Simulation summary

r2SCAN+D4 run on TiTeSe (P3m1, No. 156) finished: rigidity modulus = 20 GPa, Young's modulus (Y) = 48 GPa
r2SCAN meta-GGA run on Y2Pt9Ge3 (C2/c) finished: rigidity modulus = 45 GPa, Young's modulus (Y) = 125 GPa